Simulation summary

[SG4] GaCu₄Pt in P-3m1, trigonal: N(E) within ~0.2 eV of EF = 0.340 states/eV per atom
[PBEsol] MgTi2Pt2 in P4/mbm, (101) surface, 9.6 Å film (remark: doubtful: the cells may differ in a second way, such as a distortion that only some of them made, so their differences needn't come from the stated change): N(E) within ~0.2 eV of EF = 0.927 states/eV per atom
[r²SCAN+SOC] Zr6PdSe2 in P-62m: N(E) within ~0.2 eV of EF = 0.514 states/eV per atom
[LDA] Sc2SnO2 in I4/mmm: N(E) within ~0.2 eV of EF = 0.197 states/eV per atom, Hill-averaged shear modulus GH = 35.23 GPa, E_VRH = 92.88 GPa, elastic constant C11 = 167.7 GPa, elastic constant C12 = 86.71 GPa, elastic constant C13 = 37.64 GPa
[HSEsol] pentavanadium trisilicide in I4/mcm, tetragonal, (101) surface plane, t_film = 6.3 Å: N(E) within ~0.2 eV of EF = 0.511 states/eV per atom
[r²SCAN+rVV10] CuFe₃Sc₂ in P6₃/mmc, hexagonal, (10-10) surface plane, t_film = 12.5 Å: N(E) within ~0.2 eV of EF = 0.820 states/eV per atom, spin polarisation in the vicinity of the Fermi level = -38.79 %, maximum site-projected spin moment = 2.828 μ_B
[LDA] NiCoW₂ in C2/m, monoclinic: N(E) within ~0.2 eV of EF = 1.052 states/eV per atom, average vF = 3.360 10⁵ m/s
[HSE06] TiPtAu in I4mm: N(E) within ~0.2 eV of EF = 0.316 states/eV per atom, average vF = 5.497 10⁵ m/s
[PBEsol] Cu₂RhMg₃ in P-3m1, trigonal, (10-10) surface plane, t_film = 7.6 Å: N(E) within ~0.2 eV of EF = 0.379 states/eV per atom
[r²SCAN+SOC] NbTaHf in P3m1, trigonal, (11-20) surface plane, t_film = 11.7 Å: N(E) within ~0.2 eV of EF = 1.335 states/eV per atom
[r²SCAN+rVV10] VSn2Se6 in P-31m (remark: doubtful: the cells may differ in a second way, such as a distortion that only some of them made, so their differences needn't come from the stated change): N(E) within ~0.2 eV of EF = 0.390 states/eV per atom
[LDA] GaTi₂C in R-3m, rhombohedral, (11-20) surface plane, t_film = 9.1 Å: N(E) within ~0.2 eV of EF = 0.724 states/eV per atom
[PBEsol] Zr₂B in R3m, rhombohedral, (11-20) surface plane, t_film = 7.9 Å (remark: doubtful: the cells may differ in a second way, such as a distortion that only some of them made, so their differences needn't come from the stated change): N(E) within ~0.2 eV of EF = 1.087 states/eV per atom
[r²SCAN] Au₆Ca₂Sb, (10-10) film, ~11 Å thick, indexed on the ordered crystal's axes: N(E) within ~0.2 eV of EF = 0.331 states/eV per atom
[PBEsol] Ir₂La₃Ca₂ in C2/m, monoclinic: N(E) within ~0.2 eV of EF = 0.771 states/eV per atom
[r²SCAN] AlCo₃Mn₂ in Cmmm, orthorhombic: N(E) within ~0.2 eV of EF = 0.424 states/eV per atom, spin polarisation in the vicinity of the Fermi level = 59.77 %, maximum site-projected spin moment = 3.007 μ_B
[PBEsol] In4AlPSb4 in Imm2: N(E) within ~0.2 eV of EF = 0.015 states/eV per atom
[HSEsol] AlCu₂Zr₅ in I4/mmm, tetragonal: N(E) within ~0.2 eV of EF = 0.651 states/eV per atom
[r²SCAN] NbRh in P21/m, (010) surface, 11.4 Å film: N(E) within ~0.2 eV of EF = 0.930 states/eV per atom
[r²SCAN] niobium gallium carbide MAX phase, (11-20) surface plane, t_film = 7.8 Å: N(E) within ~0.2 eV of EF = 0.582 states/eV per atom
[PBEsol] Ti6In2N in P-3m1: N(E) within ~0.2 eV of EF = 1.213 states/eV per atom
[r²SCAN+SOC] Pt₅Rh₂Mo₂ in C2/m, monoclinic, (100) surface plane, t_film = 8.2 Å: N(E) within ~0.2 eV of EF = 0.910 states/eV per atom
[PBEsol] Ni₂Pt in I4₁/amd, tetragonal, (001) surface plane, t_film = 5.5 Å: N(E) within ~0.2 eV of EF = 1.521 states/eV per atom, maximum site-projected spin moment = 0.833 μ_B
[HISS+SOC] SnInSb in P3m1, trigonal: N(E) within ~0.2 eV of EF = 0.327 states/eV per atom, average vF = 9.599 10⁵ m/s